DFT results

- AgZnAl (space group Ama2): GGA-PBEsol fully quasi-harmonic average linear thermal expansivity at 300 K using the PBEsol functional 25.0 ×10⁻⁶ K⁻¹, proportion of the expansion from γ > 0 modes offset by γ < 0 modes at 300 K in PBEsol 0.0 %, mismatch between the PBEsol mean linear thermal expansion coefficient at 300 K and 21 × 10⁻⁶ K⁻¹ 0.1 ×10⁻⁶ K⁻¹
- HfPaTc2 (space group #225): PBEsol, fully quasi-harmonic fully quasi-harmonic average linear thermal expansivity at 300 K using the PBEsol functional 6.6 ×10⁻⁶ K⁻¹
- Dy2MgSi2 (space group P4/mbm): GGA-PBEsol fully quasi-harmonic average linear thermal expansivity at 300 K using the PBEsol functional 10.7 ×10⁻⁶ K⁻¹, proportion of the expansion from γ > 0 modes offset by γ < 0 modes at 300 K in PBEsol 0.0 %, magnitude of the average linear CTE at 300 K from PBEsol 10.3 ×10⁻⁶ K⁻¹
- CuLaMg4 (space group #189): GGA-PBEsol fully quasi-harmonic average linear thermal expansivity at 300 K using the PBEsol functional 18.8 ×10⁻⁶ K⁻¹, absolute ratio of negative- to positive-Grüneisen mode contributions to thermal expansion at 300 K (PBEsol) 0.0 %, PBEsol adiabatic pressure derivative of temperature (∂T/∂p)_S at 300 K 8.9 K/GPa
- CaTl3 (space group #221): PBEsol, fully quasi-harmonic fully quasi-harmonic average linear thermal expansivity at 300 K using the PBEsol functional 37.5 ×10⁻⁶ K⁻¹
- LuB4 (space group P4/mbm): GGA-PBEsol fully quasi-harmonic average linear thermal expansivity at 300 K using the PBEsol functional 6.1 ×10⁻⁶ K⁻¹, absolute ratio of negative- to positive-Grüneisen mode contributions to thermal expansion at 300 K (PBEsol) 0.0 %
- perovskite-type BNdRh3: GGA-PBEsol fully quasi-harmonic average linear thermal expansivity at 300 K using the PBEsol functional 8.5 ×10⁻⁶ K⁻¹, proportion of the expansion from γ > 0 modes offset by γ < 0 modes at 300 K in PBEsol 0.0 %, magnitude of the average linear CTE at 300 K from PBEsol 8.1 ×10⁻⁶ K⁻¹
- Dy2Cu2As (space group P63/mmc): GGA-PBEsol fully quasi-harmonic average linear thermal expansivity at 300 K using the PBEsol functional 10.6 ×10⁻⁶ K⁻¹, proportion of the expansion from γ > 0 modes offset by γ < 0 modes at 300 K in PBEsol 9 %, magnitude of the average linear CTE at 300 K from PBEsol 10.0 ×10⁻⁶ K⁻¹